Simulation summary

## hexagonal Mo2CrN (space group P63/mmc)
r2SCAN meta-GGA results
magnetization M: 0.66 μ_B/atom

## tetragonal Fe4MnRuPt4Ni2 (space group P4mm)
HSE12s results
magnetization M: 1.89 μ_B/atom

## Co4Pd3Fe2 (space group C2/m)
PET-OMat-S (machine-learned potential) results
bulk modulus: 147 GPa

## tetragonal Sc3Ni2Cd (space group P4/mmm)
HSEsol results
remark: doubtful
second-order elastic constant C11: 199.8 GPa
second-order elastic constant C12: 50.45 GPa

## orthorhombic TaRhCu2Ni2 (space group Imm2)
MVS results
computed band gap: 0.00 eV

## tetragonal NbCrIr6 (space group P4/mmm)
r2SCAN meta-GGA results
formation energy: -0.43 eV per atom

## rhombohedral VS2H (space group R3m), uniaxial [1-100] strain of +3%
G0W0+BSE results
ground-state direct-exciton binding energy: 0.220 eV
RI at 589 nm (incl. excitons): 4.012

## MnAl2 (space group P4/mmm)
PET-OMat-S (machine-learned potential) results
formation energy: -0.22 eV per atom

## orthorhombic Ni3GeS4 (space group Fmm2)
PBEsol+DMFT results
maximum dynamically screened moment of a d shell in the paramagnetic state: 0.288 Bohr magnetons
largest unscreened (instantaneous) d-shell local moment: 1.071 Bohr magnetons
quasiparticle mass enhancement: 1.822

## orthorhombic In2TiN3 (space group Cmmm)
DFT-LDA results
density of electronic states g(E) within roughly 0.4 eV on either side of the Fermi level: 0.360 states/eV per atom

## Sn2MgO3 (space group Pmn21)
r2SCAN+D3(BJ) results
hole eff. mass (directional harmonic avg.): 0.488 m0

## orthorhombic TaMoAsBi (space group Imm2)
r2SCAN meta-GGA results
ρ: 10.78 g/cm^3
mean nearest-neighbour (NN) spacing: 2.736 Å
unit cell dimension a: 3.193 Å
unit-cell edge length b: 4.006 Å
c lattice constant: 13.51 Å
mean bond length between the Bi site and its 6 nearest neighbours: 3.155 Å

## monoclinic Nb6Cr (space group C2/m)
DFT-LDA results
density of electronic states g(E) within roughly 0.2 eV on either side of the Fermi level: 1.261 states/eV per atom

## tetragonal Cu2CoAl2 (space group I4/mmm)
HSE06 hybrid DFT results
volume per atom: 13.4 A^3/atom

## Ti2ZnO (space group Cmcm)
rev-vdW-DF2 results
density of electronic states g(E) within roughly 0.2 eV on either side of the Fermi level: 0.748 states/eV per atom

## tetragonal UPdSb2 (space group P4/nmm)
DFT (PBEsol) results
density of electronic states g(E) within roughly 0.4 eV on either side of the Fermi level: 1.773 states/eV per atom
highest spin moment of any atom: 1.787 Bohr magnetons